First-principles data

At the r2SCAN+rVV10 level, rhombohedral Ca₃MgTe₄ (space group R3̄m, no. 166) shows an incompressibility of 44 GPa.

According to r2SCAN, tetragonal La₃Co₄Si₂B₂Br (space group I4̄m2, no. 119) has an incompressibility of 94 GPa.